Calculated properties

Formula	Symmetry	Theory	Result
C10H10O2	P-1	r2SCAN+rVV10	electron effective mass m$_{n}$* (density of states) 5.1 m_e; N$_{C}$ (300 K) 2.9e+20 cm⁻³; energy separation between the two lowest conduction bands 0.14 eV; valence-band hole effective mass 13 m_e; hole DOS effective mass 13 m_e; valence band effective density of states N$_{v}$ at 300 K 1.2e+21 cm⁻³
hexagonal RaSr$_{3}$Mn$_{4}$O$_{12}$	P-6m2	r2SCAN+U	electron effective mass m$_{n}$* (density of states) 6.1 m_e; N$_{C}$ (300 K) 3.8e+20 cm⁻³; E(next same-spin CB) − E(lowest CB) 0.00 eV; valence-band hole effective mass 4.2 m_e; hole DOS effective mass 3.4 m_e; valence band effective density of states N$_{v}$ at 300 K 1.5e+20 cm⁻³
CdF2·2H2O	C2/m	r2SCAN+rVV10	electron effective mass m$_{n}$* (density of states) 0.49 m_e; N$_{C}$ (300 K) 8.6e+18 cm⁻³; energy separation between the two lowest conduction bands 4.52 eV; valence-band hole effective mass 4.0 m_e; hole DOS effective mass 4.1 m_e; valence band effective density of states N$_{v}$ at 300 K 2.1e+20 cm⁻³
trigonal Sr$_{3}$HfTi$_{2}$O$_{9}$	P-3m1	DFT-r2SCAN	electron effective mass m$_{n}$* (density of states) 2.4 m_e; N$_{C}$ (300 K) 9.2e+19 cm⁻³; energy separation between the two lowest conduction bands 0.00 eV; valence-band hole effective mass 1.9 m_e; hole DOS effective mass 4.9 m_e; valence band effective density of states N$_{v}$ at 300 K 2.7e+20 cm⁻³
monoclinic Cs$_{2}$S$_{2}$O$_{3}$·H$_{2}$O	C2/m	DFT-r2SCAN	electron effective mass m$_{n}$* (density of states) 5.2 m_e; N$_{C}$ (300 K) 3e+20 cm⁻³; energy separation between the two lowest conduction bands 0.32 eV; valence-band hole effective mass 21 m_e; hole DOS effective mass 17 m_e; valence band effective density of states N$_{v}$ at 300 K 1.7e+21 cm⁻³
triclinic C$_{8}$H$_{7}$N$_{5}$O$_{2}$	P-1	r2SCAN+rVV10	electron effective mass m$_{n}$* (density of states) 8.0 m_e; N$_{C}$ (300 K) 5.6e+20 cm⁻³; energy separation between the two lowest conduction bands 0.14 eV; valence-band hole effective mass 9.5 m_e; hole DOS effective mass 10 m_e; valence band effective density of states N$_{v}$ at 300 K 8e+20 cm⁻³
tetragonal RbMgHF$_{2}$	P4/mmm	DFT-r2SCAN	electron effective mass m$_{n}$* (density of states) 0.95 m_e; N$_{C}$ (300 K) 2.3e+19 cm⁻³; energy separation between the two lowest conduction bands 2.85 eV; valence-band hole effective mass 2.3 m_e; hole DOS effective mass 6.3 m_e; valence band effective density of states N$_{v}$ at 300 K 4e+20 cm⁻³
monoclinic LiCr$_{5}$S$_{8}$	Cm	DFT-r2SCAN	electron effective mass m$_{n}$* (density of states) 8.7 m_e; N$_{C}$ (300 K) 6.4e+20 cm⁻³; E(next same-spin CB) − E(lowest CB) 0.00 eV; valence-band hole effective mass 9.3 m_e; hole DOS effective mass 7.1 m_e; valence band effective density of states N$_{v}$ at 300 K 4.8e+20 cm⁻³
CaAcAsTe	R3m	r2SCAN+rVV10	electron effective mass m$_{n}$* (density of states) 0.97 m_e; N$_{C}$ (300 K) 2.4e+19 cm⁻³; energy separation between the two lowest conduction bands 2.35 eV; valence-band hole effective mass 0.75 m_e; hole DOS effective mass 1.4 m_e; valence band effective density of states N$_{v}$ at 300 K 4e+19 cm⁻³
rhombohedral BiScCr$_{2}$O$_{6}$	R3	r2SCAN+U	electron effective mass m$_{n}$* (density of states) 4.1 m_e; N$_{C}$ (300 K) 2.1e+20 cm⁻³; E(next same-spin CB) − E(lowest CB) 0.16 eV; valence-band hole effective mass 4.7 m_e; hole DOS effective mass 4.1 m_e; valence band effective density of states N$_{v}$ at 300 K 2.1e+20 cm⁻³
cubic Bi$_{4}$Ge$_{3}$O$_{12}$	I-43d	DFT-r2SCAN	electron effective mass m$_{n}$* (density of states) 7.7 m_e; N$_{C}$ (300 K) 5.4e+20 cm⁻³; energy separation between the two lowest conduction bands 0.00 eV; valence-band hole effective mass 3.2 m_e; hole DOS effective mass 4.1 m_e; valence band effective density of states N$_{v}$ at 300 K 2.1e+20 cm⁻³
PbBiInCl6	P-31c	r2SCAN+rVV10	electron effective mass m$_{n}$* (density of states) 0.67 m_e; N$_{C}$ (300 K) 1.4e+19 cm⁻³; energy separation between the two lowest conduction bands 0.19 eV; valence-band hole effective mass 0.81 m_e; hole DOS effective mass 0.78 m_e; valence band effective density of states N$_{v}$ at 300 K 1.7e+19 cm⁻³